free-standing (011) slab of polar orthorhombic (Pca21) HfO2 with 8 cation layers, polar axis ∥ c, 1 O removed and 1 NH put in instead at each surface of a 37 Å² cell
functional: r²SCAN+rVV10
remark: not checked against measurements; it may have no barrier to the lower form; only metastable
interlayer separation Δz between cation planes 1 and 2 (plane 1 at the positive polar surface): 1.384 Å
interlayer separation Δz between cation planes 2 and 3 (plane 1 at the positive polar surface): 1.992 Å
interlayer separation Δz between cation planes 3 and 4 (plane 1 at the positive polar surface): 1.731 Å
interlayer separation Δz between cation planes 4 and 5 (plane 1 at the positive polar surface): 2.002 Å
interlayer separation Δz between cation planes 5 and 6 (plane 1 at the positive polar surface): 1.545 Å
interlayer separation Δz between cation planes 6 and 7 (plane 1 at the positive polar surface): 1.925 Å

freestanding (111)-oriented monoclinic ZrO2 (P21/c) thin film with a thickness of 8 cation layers, pristine surfaces, 2D lattice optimized, areas of the initial as-cut cell
functional: r²SCAN+rVV10
remark: not checked against measurements
d_1,2 (cation layers numbered from the surface, mean of both surfaces): 2.850 Å
d_2,3 (cation layers numbered from the surface, mean of both surfaces): 2.864 Å
d_3,4 (cation layers numbered from the surface, mean of both surfaces): 2.863 Å
d_4,5 (cation layers numbered from the surface, mean of both surfaces): 2.862 Å

freestanding (-111)-oriented monoclinic Hf0.5Zr0.5O2 (P21/c) thin film with a thickness of 10 cation layers, interleaved Hf and Zr atomic planes, adsorbate-free
functional: r²SCAN+rVV10
remark: not checked against measurements
out-of-plane distance between metal-ion layers 1 and 2, numbered from the termination with the higher vacuum level: 3.160 Å
out-of-plane distance between metal-ion layers 2 and 3, numbered from the termination with the higher vacuum level: 3.150 Å
out-of-plane distance between metal-ion layers 3 and 4, numbered from the termination with the higher vacuum level: 3.149 Å
out-of-plane distance between metal-ion layers 4 and 5, numbered from the termination with the higher vacuum level: 3.148 Å
out-of-plane distance between metal-ion layers 5 and 6, numbered from the termination with the higher vacuum level: 3.147 Å
out-of-plane distance between metal-ion layers 6 and 7, numbered from the termination with the higher vacuum level: 3.148 Å